Computed values

Compound; Space group; Method; Absorption of a small sphere in water (400 to 700 nm) [μm²/μm³]; Absorption of a small sphere in water (700 to 1350 nm) [μm²/μm³]
Y4Pd3Zn; Pmm2; r2SCAN; 26; 6.1
LaPdGa₂; #166; r2SCAN; 23; 6.6
Ca₅AgZn₄; #123; r2SCAN; 36; 5.1
Sc4NiAl12; Im-3m; r2SCAN; 12; 4.4
SrAu9In2; R-3m; r2SCAN; 21; 4.3
La₂YMgC; #123; r2SCAN; 25; 8.4
MgBi2; I4/mmm; r2SCAN+rVV10; 21; 2.6
PtIrTe₄; #10; r2SCAN+rVV10; 14; 4.5
Mg₂CuZn₃; #194; r2SCAN; 9.5; 2.2
V2Ni5Rh2; P-1; r2SCAN; 8.7; 2.8
YPd4CuSn2; R-3m; r2SCAN; 24; 5.5
Cu₆Au₅Zn; #71; r2SCAN; 30; 0.99
Hf₃CP; #63; r2SCAN; 16; 4.9
Sr₂AlIrO₆; #225; r2SCAN; 8.7; 22
PtZn₂In; #194; r2SCAN; 12; 6.8
Y₄CAsS₂; #139; r2SCAN; 15; 11